At the rev-vdW-DF2 level, an ordered monolayer of the sulfonic acid C8H18O3S (R-SO3H → RSO3* + H*, R = octyl, H* on a surface anion) on uncoated GaN(10-10) substrate (grafting density 3.04 molecules/nm², 1 per simulation cell) (remark: this kind of calculation missed its lab check; such changes were mostly too negative) shows a WF shift vs. uncoated substrate (flat-band vacuum-level step) of -0.43 eV.
At the r²SCAN+rVV10 on rev-vdW-DF2 geometries level, an ordered monolayer of the phosphonic acid C10H6F17O3P (R-PO(OH)2 → RPO3H* + H*, R = 1H,1H,2H,2H-perfluorodecyl, H* on a surface anion) on bare rutile SnO<sub>2</sub>(110) (grafting density 2.33 molecules/nm², 1 per simulation cell) (remark: this kind of calculation missed its lab check; sensitive to the slab's thickness; such changes were mostly too negative; protons moved, so the layer isn't quite the equation's product) shows a WF shift vs. uncoated substrate (flat-band vacuum-level step) of -0.01 eV.
According to BEEF-vdW on rev-vdW-DF2 geometries, an ordered monolayer of C6H6O (R-OH → RO* + ½ H2, R = phenyl) on clean Cu(100) single-crystal surface (grafting density 5.26 molecules/nm², 2 per simulation cell) (remark: this kind of calculation missed its lab check; such changes were mostly too negative) has a ΔWF upon coating of -0.36 eV.
According to rev-vdW-DF2, an ordered monolayer of the amine C12H27N (R-NH2 → RNH2*, R = dodecyl) on clean Ti(0001) single-crystal surface (grafting density 5.39 molecules/nm², 2 per simulation cell) (remark: this kind of calculation missed its lab check; r2SCAN+rVV10's magnetism here may be an artefact; such changes were mostly too negative; without spin, though the layer may be magnetic; its size may be too small, as electrons may leak into the layer) has a ΔWF upon coating of -2.92 eV.
At the BEEF-vdW on rev-vdW-DF2 geometries level, an ordered monolayer of the carboxylic acid C19H38O2 (R-COOH → RCOO* + ½ H2, R = octadecyl) on uncoated TiN(100) substrate (grafting density 3.2 molecules/nm², 2 per simulation cell) (remark: this kind of calculation missed its lab check; such changes were mostly too negative) shows a ΔWF upon coating of 0.29 eV.
At the BEEF-vdW on rev-vdW-DF2 geometries level, an ordered monolayer of the alcohol C10H5F17O (R-OH → RO* + ½ H2, R = 1H,1H,2H,2H-perfluorodecyl) on bare Ir(111) (3.14 molecules per nm², 2 per cell) (remark: this kind of calculation missed its lab check; such changes were mostly too negative) shows a ΔWF upon coating of 0.16 eV.
According to optB88-vdW on rev-vdW-DF2 geometries, an ordered monolayer of the silanetriol C6H3F5O3Si (O-H* + R-Si(OH)3 → O-Si(OH)2R* + H2O, R = pentafluorophenyl) on 4H-SiC (0001) bearing a single OH on each uppermost Si atom (grafting density 4.07 molecules/nm², 2 per simulation cell) (remark: this kind of calculation missed its lab check; on the hexagonally stacked one of this polytype's two terraces; such changes were mostly too negative; the silanes aren't cross-linked; the uncoated slab has two close forms, which differ in work function) has a WF shift vs. uncoated substrate (flat-band vacuum-level step) of 0.53 eV.
At the BEEF-vdW on rev-vdW-DF2 geometries level, an ordered monolayer of the thiol C8H18S (R-SH → RS* + ½ H2, R = octyl) on uncoated ZrN(100) substrate (grafting density 3.18 molecules/nm², 1 per simulation cell) (remark: this kind of calculation missed its lab check; such changes were mostly too negative) shows a ΔWF upon coating of 0.92 eV.
At the r²SCAN+rVV10 on rev-vdW-DF2 geometries level, an ordered monolayer of the silanetriol C18H40O3Si (O-H* + R-Si(OH)3 → O-Si(OH)2R* + H2O, R = octadecyl) on hydroxylated wurtzite ZnO(0001), with 5.6 bridging OH per nm² (grafting density 3.7 molecules/nm², 2 per simulation cell) (remark: this kind of calculation missed its lab check; the polar slab has an unscreened field; such changes were mostly too negative; the silanes aren't cross-linked; protons moved, so the layer isn't quite the equation's product; includes a rearrangement of the surface) shows a WF shift vs. uncoated substrate (flat-band vacuum-level step) of 2.25 eV.
According to optB88-vdW on rev-vdW-DF2 geometries, an ordered monolayer of the sulfonic acid C6H6O3S (R-SO3H → RSO3* + H*, R = phenyl, H* on a surface anion) on bare rutile GeO2(110) (3.74 molecules per nm², 2 per cell) (remark: this kind of calculation missed its lab check; sensitive to the slab's thickness; such changes were mostly too negative) has a WF shift vs. uncoated substrate (flat-band vacuum-level step) of -2.44 eV.
At the BEEF-vdW on rev-vdW-DF2 geometries level, an ordered monolayer of the sulfonic acid C8H18O3S (R-SO3H → RSO3* + ½ H2, R = octyl) on bare Ta(110) (5.21 molecules per nm², 2 per cell) (remark: this kind of calculation missed its lab check; such changes were mostly too negative) shows a ΔWF upon coating of -2.59 eV.
At the r²SCAN+rVV10 on rev-vdW-DF2 geometries level, an ordered monolayer of the sulfonic acid C4H10O3S (R-SO3H → RSO3* + H*, R = butyl, H* on a surface anion) on bare β-Ga2O3(010) (1.46 molecules per nm², 1 per cell) (remark: this kind of calculation missed its lab check; such changes were mostly too negative) shows a WF shift vs. uncoated substrate (flat-band vacuum-level step) of -0.54 eV.